Bi4TeSe3S2 (space group Cm, No. 8)
functional: HSE06+D3
formation energy referenced to the C2/m phases of Bi2Te2S and Bi2Se2S: 2.498 meV atom⁻¹